{"compound": "NbIr8", "space_group": "I4/mmm", "system": "(110) surface, 11.6 Å film", "method": "DFT-LDA", "remark": "doubtful: it includes the strain energy of another functional's geometry", "surface energy σ [J/m^2]": 3.60}
{"compound": "Co2Ni2Cu", "space_group": "P-3m1, No. 164", "system": "(10-10) surface, slab thickness = 6.4 Å", "method": "r2SCAN meta-GGA", "remark": "doubtful: it includes the strain energy of another functional's geometry", "surface energy σ [J/m^2]": 2.62}
{"compound": "Hf4SnC2Se", "space_group": "P-6m2, No. 187", "system": "(11-20) surface, slab thickness = 6.7 Å", "method": "DFT (PBEsol)", "surface energy σ [J/m^2]": 2.32}
{"compound": "Rb2PdF6", "space_group": "Fm-3m", "system": "(111) surface, 4.9 Å film", "method": "rev-vdW-DF2", "remark": "doubtful: it includes the strain energy of another functional's geometry", "surface energy σ [J/m^2]": 0.18}
{"compound": "MoCo2", "space_group": "Cmcm, No. 63", "system": "(001) surface, slab thickness = 8.2 Å", "method": "r2SCAN meta-GGA", "remark": "doubtful: it includes the strain energy of another functional's geometry", "surface energy σ [J/m^2]": 2.35}
{"compound": "CuZn3Ga", "space_group": "Cmcm, No. 63", "system": "(110) surface, slab thickness = 8.1 Å", "method": "r²SCAN+rVV10", "surface energy σ [J/m^2]": 1.26}
{"compound": "VW2GeSi5", "space_group": "Fmm2, No. 42", "system": "(010) surface, slab thickness = 20.4 Å", "method": "r2SCAN meta-GGA", "surface energy σ [J/m^2]": 2.47}
{"compound": "CsAcS2", "space_group": "R-3m, No. 166", "system": "(11-20) surface, slab thickness = 11.1 Å", "method": "HSEsol", "remark": "doubtful: it includes the strain energy of another functional's geometry", "surface energy σ [J/m^2]": 0.63}
{"compound": "Ti2VGe6", "space_group": "C222, No. 21", "system": "(001) surface, slab thickness = 6.7 Å", "method": "WC", "remark": "doubtful: it includes the strain energy of another functional's geometry", "surface energy σ [J/m^2]": 1.69}
{"compound": "Al2GeSe", "space_group": "I-42d", "system": "(110) surface, 10.1 Å film", "method": "r²SCAN+rVV10", "remark": "doubtful: it includes the strain energy of another functional's geometry", "surface energy σ [J/m^2]": 0.85}
{"compound": "Ga4NP3", "space_group": "P3m1, No. 156", "system": "(11-20) surface, slab thickness = 3.7 Å", "method": "r2SCAN meta-GGA", "surface energy σ [J/m^2]": 0.44}
{"compound": "Nb2MoNi", "space_group": "P4/mmm, No. 123", "system": "(110) surface, slab thickness = 6.8 Å", "method": "HSE06 hybrid DFT", "remark": "doubtful: it includes the strain energy of another functional's geometry", "surface energy σ [J/m^2]": 2.45}
{"compound": "NiCu4Al2", "space_group": "R3m, No. 160", "system": "(11-20) surface, slab thickness = 5.3 Å", "method": "r²SCAN+rVV10", "surface energy σ [J/m^2]": 1.80}
{"compound": "CdS (cadmium monosulfide)", "space_group": "Pmmn, No. 59", "system": "(010) surface, slab thickness = 19.1 Å", "method": "SevenNet-0 (machine-learned potential)", "surface energy σ [J/m^2]": 0.22}
{"compound": "CdZn4Se2Te3", "space_group": "R3m, No. 160", "system": "(11-20) surface, slab thickness = 4.2 Å", "method": "DFT-LDA", "remark": "doubtful: it includes the strain energy of another functional's geometry", "surface energy σ [J/m^2]": 0.31}
{"compound": "Ba2PdGa2", "space_group": "C2/m, No. 12", "system": "(001) surface, slab thickness = 10.6 Å", "method": "r2SCAN meta-GGA", "remark": "doubtful: it includes the strain energy of another functional's geometry", "surface energy σ [J/m^2]": 0.55}
{"compound": "RuNiCu2", "space_group": "R3m", "system": "(11-20) surface, 7.7 Å film", "method": "HSE03", "remark": "doubtful: it includes the strain energy of another functional's geometry", "surface energy σ [J/m^2]": 2.06}
{"compound": "CaScSe2", "space_group": "P4/mmm", "system": "(110) surface, 5.6 Å film", "method": "optPBE-vdW", "remark": "doubtful: it includes the strain energy of another functional's geometry", "surface energy σ [J/m^2]": 0.50}
{"compound": "V3C", "space_group": "Pnma, No. 62", "system": "(100) surface, slab thickness = 8.2 Å", "method": "DFT-LDA", "remark": "doubtful: it includes the strain energy of another functional's geometry", "surface energy σ [J/m^2]": 3.89}
{"compound": "MgCN2", "space_group": "P63/mmc", "system": "(11-20) surface, 8.1 Å film", "method": "HSE06 hybrid DFT", "surface energy σ [J/m^2]": 0.74}
{"compound": "ZrAg2In", "space_group": "Fm-3m, No. 225", "system": "(110) surface, slab thickness = 7.1 Å", "method": "PET-OMAD-S (machine-learned potential)", "surface energy σ [J/m^2]": 1.19}
{"compound": "Fe7Ni2", "space_group": "P-3m1, No. 164", "system": "(0001) surface, slab thickness = 14.6 Å", "method": "PET-OMat-S (machine-learned potential)", "surface energy σ [J/m^2]": 2.65}
{"compound": "AgCuNiSn", "space_group": "R-3m, No. 166", "system": "(10-10) surface, slab thickness = 6.3 Å", "method": "DFT (PBEsol)", "surface energy σ [J/m^2]": 1.29}
{"compound": "KAuSe", "space_group": "Cmcm", "system": "(010) surface, 12.2 Å film", "method": "WC", "surface energy σ [J/m^2]": 0.24}
{"compound": "LaCoZn", "space_group": "P-62m, No. 189", "system": "(10-10) surface, slab thickness = 6.1 Å", "method": "HSE06 hybrid DFT", "remark": "doubtful: it includes the strain energy of another functional's geometry", "surface energy σ [J/m^2]": 1.07}
{"compound": "ordered CdS0.8Se0.2", "space_group": "I-4, No. 82", "system": "(100) surface, slab thickness = 4.6 Å", "method": "HISS+SOC", "remark": "doubtful: it includes the strain energy of another functional's geometry", "surface energy σ [J/m^2]": 0.68}
{"compound": "Cu6Zn", "space_group": "R-3, No. 148", "system": "(11-20) surface, slab thickness = 10.1 Å", "method": "PET-MAD-S 1.6 (machine-learned potential)", "surface energy σ [J/m^2]": 1.79}
{"compound": "FePt4", "space_group": "I4/m, No. 87", "system": "(100) surface, slab thickness = 6.1 Å", "method": "PBEsol+SOC", "remark": "doubtful: it includes the strain energy of another functional's geometry", "surface energy σ [J/m^2]": 2.56}
{"compound": "Au3Ag", "space_group": "P63/mmc", "system": "(0001) surface, 7.2 Å film", "method": "SevenNet-l3i5 (machine-learned potential)", "surface energy σ [J/m^2]": 0.66}
{"compound": "CaPd2NiGa4", "space_group": "R-3m, No. 166", "system": "(10-10) surface, slab thickness = 3.6 Å", "method": "HISS", "remark": "doubtful: it includes the strain energy of another functional's geometry", "surface energy σ [J/m^2]": 1.25}
{"compound": "K2CN2 (dipotassium cyanamide)", "space_group": "C2/m, No. 12", "system": "(100) surface, slab thickness = 10.9 Å", "method": "HISS", "remark": "doubtful: it includes the strain energy of another functional's geometry", "surface energy σ [J/m^2]": 0.49}
{"compound": "TiAgAl2", "space_group": "P4mm, No. 99", "system": "(110) surface, slab thickness = 4.2 Å", "method": "HSE06 hybrid DFT", "remark": "doubtful: it includes the strain energy of another functional's geometry", "surface energy σ [J/m^2]": 1.30}